Computed values

Task: estimate the DFT-r2SCAN result for monoclinic Au₇TlO₄ in C2/m.
Answer: calculated lowest direct bandgap 1.103 eV

Q: What does DFT-PBE give for TiSi2 in Fm-3m?
A: The DOS within ~0.2 eV of EF is 1.110 states/eV per atom, the average band velocity magnitude at EF is 3.384 10⁵ m/s and the largest atomic spin magnetic moment is 0.000 μB.

Task: estimate the PBE0@PBE result for tetragonal Zr₂LaNaO₆ in I4̄2m.
Answer: calculated bandgap 6.44 eV

Q: What does PBE+D3(BJ) give for rhombohedral Sb₂S₃ in R3̄m (biaxially strained by -1% in the (0001) plane) (remark: doubtful: the gap is so narrow that the bands may be inverted)?
A: The hole effective mass mh* harmonically averaged over directions is 0.268 m0.